First-principles data

We ran r2SCAN meta-GGA on Y2Rh4Ga3BC2 (Amm2) and found that its density is 7.283 g/cm³, its mean distance to the nearest neighbour is 2.075 Å, its lattice constant a is 5.500 Å, its lattice constant b is 5.426 Å, its lattice constant c is 12.74 Å and its mean distance from B to its nearest neighbour is 1.534 Å.
When TaV3Ga4 (Cm) is calculated with r2SCAN meta-GGA, the density is 8.765 g/cm³, the mean distance to the nearest neighbour is 2.552 Å, the lattice constant a is 5.461 Å, the lattice constant b is 8.766 Å, the lattice constant c is 5.357 Å and the β of the conventional cell is 115.2 °.
When tetragonal Na3O4P (I-42m, No. 121) is calculated with HSE06 hybrid DFT, the density is 2.497 g/cm³, the mean distance to the nearest neighbour is 1.830 Å, the lattice constant a is 4.912 Å, the lattice constant c is 9.037 Å and the mean distance from the Na site to its 4 nearest neighbours is 2.301 Å.
When orthorhombic BaIn2Se2Te2 (Cccm, No. 66) is calculated with r2SCAN meta-GGA, the density is 5.160 g/cm³, the mean distance to the nearest neighbour is 2.799 Å, the lattice constant a is 7.041 Å, the lattice constant b is 11.85 Å, the lattice constant c is 12.04 Å and the mean distance from In to its 4 nearest neighbours is 2.718 Å.